{"compound": "zinc-blende SiGe", "space_group": "F-43m", "system": "vacancy of Si next to interstitial H, an ordered alloy, charge -2, spin 1/2, about Cs symmetry", "method": "DD-PBE0 on HSE06 geometries", "sum of Ge atomic spin populations [electrons]": 0.58, "sum of H atomic spin populations [electrons]": 0.03, "sum of Si atomic spin populations [electrons]": 0.39}
{"compound": "diamond cubic Si", "space_group": "Fd-3m", "system": "Ge on Si's site next to interstitial N, charge 0, spin 1/2, about Cs symmetry", "method": "r2SCAN on HSE06 geometries", "sum of Ge atomic spin populations [electrons]": 0.00, "sum of N atomic spin populations [electrons]": 0.02, "sum of Si atomic spin populations [electrons]": 0.98}
{"compound": "beta-silicon nitride", "system": "Ge atom occupying a N lattice site (Ge(N)), defect charge -2, S = 1/2, N position (3 × Si, d_avg = 1.74 Å), ~Cs point symmetry", "method": "r2SCAN on HSE06 geometries", "remark": "this charge is never the stable one", "sum of Ge atomic spin populations [electrons]": 0.00, "sum of N atomic spin populations [electrons]": 0.38, "sum of Si atomic spin populations [electrons]": 0.62}
{"compound": "rutile germanium oxide", "system": "Ge vacancy (V(Ge)), q = -3, S = 1/2, approximately C1 symmetry", "method": "DD-PBE0 on HSE06 geometries", "sum of Ge atomic spin populations [electrons]": -0.02, "sum of O atomic spin populations [electrons]": 1.02}
{"compound": "quartz (silicon dioxide)", "space_group": "#154", "system": "Ge atom occupying a Si lattice site neighboring a P atom occupying a Si lattice site (Ge(Si)–P(Si)), q = 0, S = 1/2, approximately C1 symmetry", "method": "PBEsol on HSE06 geometries", "remark": "this charge is never the stable one", "sum of Ge atomic spin populations [electrons]": 0.46, "sum of O atomic spin populations [electrons]": 0.51, "sum of P atomic spin populations [electrons]": 0.01, "sum of Si atomic spin populations [electrons]": 0.02}
{"compound": "anatase titania", "space_group": "#141", "system": "Ge atom occupying a Ti lattice site (Ge(Ti)), q = +1, S = 1/2, approximate Cs symmetry", "method": "PBEsol on HSE06 geometries", "sum of Ge atomic spin populations [electrons]": -0.01, "sum of O atomic spin populations [electrons]": 1.06, "sum of Ti atomic spin populations [electrons]": -0.05}
{"compound": "Si2N2O", "space_group": "Cmc21", "system": "Ge on Si's site, charge -1, spin 1/2, about C1 symmetry", "method": "HSE06", "remark": "this charge is never the stable one", "sum of Ge atomic spin populations [electrons]": 0.43, "sum of N atomic spin populations [electrons]": 0.30, "sum of O atomic spin populations [electrons]": 0.22, "sum of Si atomic spin populations [electrons]": 0.05}